Simulation summary

crystal & space group & system & experimental value & method & remark & result \\
\hline
Fddd TiGe2(111) on F-43m AgI(110) & - & - & - & r2SCAN+rVV10 with HSE06 band edges & this method failed a lab check: a barrier's change between two metals on one substrate & Schottky barrier height for electrons 1.21 eV; Schottky barrier height for holes 1.06 eV \\
monoclinic Y$_2$MoO$_6$(100)/kesterite Cu$_2$ZnSnS$_4$(100) interface & - & - & - & r2SCAN+rVV10 & - & ideal work of separation 1.16 J/m²; minimum atom–atom distance between film and substrate 1.93 Å; interface dipole barrier -0.351 eV \\
P63/mmc AuSn(10-10) on Pm-3m SrTiO3(100), fit 2 & - & - & - & r2SCAN+rVV10 & this method failed a lab check: work of separation & ideal work of separation 0.739 J/m² \\
orthorhombic IrSi(011)/bcc W(110) interface & - & - & - & r2SCAN+rVV10 & - & ideal work of separation 4.42 J/m²; minimum atom–atom distance between film and substrate 2.43 Å; contact potential difference V$_{CPD}$ -0.162 eV \\
fcc Al(111)/orthorhombic RuSb$_2$(101) interface, lattice match 2 & - & - & - & r2SCAN+rVV10 & this method failed a lab check: work of separation & ideal work of separation 2.00 J/m² \\
fcc Pd(111)/TiO$_2$(101) (I4$_1$/amd) contact, lattice match 2 & - & - & Pd on TiO2: Schottky barrier for electrons = 0.67 eV (initial value in air, before hydrogen exposure) & r2SCAN+rVV10 with HSE06 band edges & this method failed a lab check: a barrier's change between two metals on one substrate & Schottky barrier height for electrons 0.410 eV; Schottky barrier height for holes 3.18 eV \\
Fm-3m Al(110) on Fm-3m Mg2Ge(111) & - & - & - & r2SCAN+rVV10 with HSE06 band edges & this method failed a lab check: a barrier's change between two metals on one substrate & Schottky barrier height for electrons 0.0253 eV; Schottky barrier height for holes 0.396 eV \\
interface between Zn(0001) and olivine-type BeAl$_2$O$_4$(100) & - & - & - & r2SCAN+rVV10 & this method failed a lab check: a work of adhesion's change between two substrates & ideal work of separation 1.15 J/m²; min(W$_{sep}$, 2γ_metal) 1.15 J/m²; Young contact angle θ$_Y$ 4.95 deg \\
PbBi2Nb2O9 & I4/mmm & (101) surface & - & r²SCAN & perhaps lowered by a distortion & surface energy σ 0.73 J/m² \\
MoSTe/InSe bilayer & - & - & - & r2SCAN+rVV10 with HSE06 band edges & - & conduction band offset of MoSTe with respect to InSe 0.756 eV \\
cubic Cu$_3$Au(100)/fcc Au(100) interface, lattice match 3 & - & - & - & r2SCAN+rVV10 & - & ideal work of separation 3.17 J/m²; minimum atom–atom distance between film and substrate 2.54 Å; contact potential difference V$_{CPD}$ -0.638 eV \\
β-W(111)/rhombohedral InSe(0001) interface & - & - & - & r2SCAN+rVV10 & - & minimum atom–atom distance between film and substrate 2.55 Å; interface dipole barrier -0.729 eV \\